Simulation summary

Formula & Space group & Case & Functional & Remark & Highest zone-center phonon frequency [cm-1] \\
\hline
tetragonal ZnMgSSe & P$\bar{4}$m2, tetragonal & +2% biaxial strain in the (001) plane & r2SCAN meta-GGA & without LO-TO splitting & 370 \\
monoclinic TaTiSi$_{2}$ & P2/m, monoclinic & - & PET-MAD-S 1.6 (machine-learned potential) & without LO-TO splitting & 393 \\
tetragonal CoRhTa$_{2}$ & P4/mmm, tetragonal & - & DFT (PBEsol) & without LO-TO splitting & 208 \\
MgZrF6 & R-3 & - & HSE06 hybrid DFT & without LO-TO splitting & 656 \\
orthorhombic Au$_{2}$Tl$_{2}$Se$_{3}$S & Amm2, orthorhombic & -1.2% uniaxial strain along [010] & r2SCAN meta-GGA & without LO-TO splitting & 303 \\
triclinic YBrCl$_{2}$ & P1, triclinic & - & PET-OMAD-S+D3(BJ) (machine-learned potential) & without LO-TO splitting & 270 \\
Pb3SnSTe3 & R3m & -1% uniaxial strain along [0001] & PET-OMAD-S (machine-learned potential) & without LO-TO splitting & 180 \\
monoclinic Sn$_{2}$MoHfS$_{8}$ & C2/m, monoclinic & at 1 GPa & PET-OMat-S (machine-learned potential) & without LO-TO splitting & 329 \\
rhombohedral Zn$_{3}$PbTe$_{4}$ & R3m, rhombohedral & - & DFT-LDA & without LO-TO splitting & 196 \\
K2YO6I & Fm-3m & - & rVV10 & without LO-TO splitting & 745 \\
tetragonal NbNaCs$_{2}$Se$_{4}$ & I$\bar{4}$2m, tetragonal & - & DFT (PBEsol) & without LO-TO splitting & 310 \\
CdSiPBi & I212121 & +1.2% uniaxial strain along [010] & PET-OMat-S (machine-learned potential) & without LO-TO splitting & 393 \\